Calculations on Mn2NiGe [F-43m, no. 216] with DFT-r2SCAN yield a permittivity at 633 nm (ε1) of 6.8 and a permittivity at 633 nm (ε2) of 15.
With DFT-r2SCAN, we obtain for Ca2SiS4 [P21, no. 4] a bulk over shear modulus of 1.72, a longitudinal sound speed of 5.53 km/s, a transverse sound speed of 3.17 km/s, a mean sound speed of 3.52 km/s, a Debye temperature of 372 K and a minimum lattice thermal conductivity of 0.83 W/(m K).
With DFT-r2SCAN, we obtain for Ti6ON [P-31c, no. 163] a states at the Fermi level per eV per atom of its element (Ti 3d) of 0.60, a states at the Fermi level per eV per atom of its element (O 2p) of 0.024 and a states at the Fermi level per eV per atom of its element (N 2p) of 0.031.
With DFT-r2SCAN, we obtain for Nb2MoGa2 [P4/mbm] a states at the Fermi level per eV per atom of its element (Nb 4d) of 0.43, a states at the Fermi level per eV per atom of its element (Mo 4d) of 0.54, a states at the Fermi level per eV per atom of its element (Ga 4s) of 0.004 and a states at the Fermi level per eV per atom of its element (Ga 4p) of 0.062.
With DFT-r2SCAN, we obtain for CeRh6Ge4 [P-6m2, no. 187] a volume of 15.6 Å³ per atom.
With DFT-r2SCAN, we obtain for Cs2B12H12 [Fm-3, no. 202] a field gradient's asymmetry (H) of 0.04, a quadrupole coupling size (H) of 0.136 MHz and a highest NQR line (H) of 0.104 MHz.
With DFT-r2SCAN, we obtain for MgNiSi [P4/nmm, no. 129] an interband ε2 (0.5 eV) of 57, an interband ε2 (0.75 eV) of 30, an interband ε2 (1 eV) of 20, an interband ε2 (1.25 eV) of 9.7, an interband ε2 (1.5 eV) of 6.4 and an interband ε2 (2 eV) of 7.7.
Calculations on YbCmO4 [R-3m] with DFT-r2SCAN yield a net moment of 4 μB per formula unit, a magnetisation of 0.62 T and a spin polarisation at Fermi level of 100 %.
Calculations on Ti5MnCo4 [P4/mmm, no. 123] with DFT-r2SCAN yield a log moment slope with log volume of 2.68 and a hydrostatic bulk modulus of 167 GPa.
With DFT-r2SCAN, we obtain for half-Heusler LiInGe a states at the Fermi level per eV per atom of its element (In 5s) of 0.00, a states at the Fermi level per eV per atom of its element (In 5p) of 0.00, a states at the Fermi level per eV per atom of its element (Ge 4s) of 0.00 and a states at the Fermi level per eV per atom of its element (Ge 4p) of 0.003.
Calculations on CsAgSnF6 [P312, no. 149] with DFT-r2SCAN yield an electron mass (in the ab plane) of 0.62 m_e and an electron mass (along c) of 0.81 m_e.
Calculations on CuHg(SeO3)2 [P21/c] with r2SCAN+U (remark: Some of its fitted couplings may be false, so none of these values can be relied on) yield a mean spins with what they induce (Cu) of 1 μB.
Calculations on USnTe [P4/nmm] with r2SCAN+rVV10 yield a unscreened plasma energy of free electrons of 2.17 eV, a least unscreened plasma energy over polarisations of 1.00 eV, a lowest plasmon of 15.92 eV, a sunlight absorbed by an opaque piece of 53 %, a daylight through a 10 nm film of 43 % and a width of hyperbolic range of 0.00 eV.
Calculations on HfTa2 [P63/mmc, no. 194] with DFT-r2SCAN yield an electrons per atom (filled shells, Hf 5d) of 2.9, a band centre from the Fermi level (filled shells, Hf 5d) of -1.19 eV, an electrons per atom (filled shells, Ta 5d) of 4.1 and a band centre from the Fermi level (filled shells, Ta 5d) of -1.54 eV.
With DFT-r2SCAN, we obtain for La2Ni2Ge2C [C2/m, no. 12] an absorption of a small sphere in water (400 to 700 nm) of 18 μm²/μm³ and an absorption of a small sphere in water (700 to 1350 nm) of 6.7 μm²/μm³.
With DFT-r2SCAN, we obtain for CoAl2 [P-62m] a mean interband ε2 from 800 to 2500 nm of 31.
With r2SCAN+rVV10, we obtain for K2U2HfSe6 [C2/m] a volume of 30.7 Å³ per atom.
With DFT-HSE06, we obtain for Rb2YScSe4 [P2/m, no. 10] a calculated least direct gap of 2.49 eV, a calculated band gap with spin-orbit coupling of 2.33 eV and a calculated least direct gap with spin-orbit coupling of 2.34 eV.
Calculations on Na2Cu2NpS4 [C2/m, no. 12] with DFT-r2SCAN yield an electron effective mass of 3.00 electron masses.
Calculations on Ni2Ga2Si [P-3m1] with DFT-r2SCAN (remark: metallic, and in good metals electrons carry most of the heat) yield a bulk over shear modulus of 1.94, a longitudinal sound speed of 6.08 km/s, a transverse sound speed of 3.36 km/s, a mean sound speed of 3.74 km/s, a Debye temperature of 474 K and a minimum lattice thermal conductivity of 1.3 W/(m K).
Calculations on SrEuSi2N4 [I-4] with DFT-r2SCAN yield a field gradient Vzz (Sr) of 7.39 ×10²¹ V/m², a field gradient's asymmetry (Sr) of 0.00, a quadrupole coupling size (Sr) of 54.5 MHz, a highest NQR line (Sr) of 9.08 MHz, a field gradient Vzz (Eu) of 15.8 ×10²¹ V/m² and a field gradient's asymmetry (Eu) of 0.00.
With r2SCAN + spin-orbit coupling, we obtain for CaAl2Te4 [I422] a valence spin splitting of 0.00 meV, a valence spin splitting coefficient α of 0.08 eV Å and a conduction spin splitting of 0.00 meV.
With DFT-r2SCAN, we obtain for La2Fe2O5S2 [C2/m] a calculated band gap of 2.05 eV.
Calculations on ZrNbRh6 [P63/mmc, no. 194] with DFT-r2SCAN yield a plasma frequency of 4.75 eV, a rms Fermi velocity of 4.20 ×10⁵ m/s, a resistivity times mean free path of 10.1 ×10⁻¹⁶ Ω m², a lowest plasma frequency of 4.65 eV, a highest plasma frequency of 4.80 eV and a resistivity times mean free path along best axis of 9.50 ×10⁻¹⁶ Ω m².